1. low-cristobalite SiO2(101) (single-silanol coverage: 4.9 nm⁻²), band of the Si-O stretch of OH bonded to Si (mixed with the motion of the slab's own bonds; 2 modes per cell) at the reacting site after the step O-HfI3* + H2O → O-HfI2(OH)* + HI (earlier: HfI4 binds at O-H and loses I as HI), 1.6 nm² cell: GGA-PBEsol (remark: not checked against measurements; the product may have lower forms; rough, from few k-points) IR band intensity per simulation cell (sum over both field directions parallel to the surface) 210 km/mol